- SnTe2Zn, 2D slab, -1.5% in-plane biaxial strain: DFT (PBEsol) mean distance to the nearest neighbour 2.673 Å, height between the outermost atoms 5.112 Å, shortest distance from Sn to its first shell of neighbours 2.713 Å, longest distance from Sn to its first shell of neighbours 2.910 Å
- As2Ga5PSb2 (space group Cm, #8): MACE-MPA-0 (machine-learned potential) energy of formation -0.3 eV per atom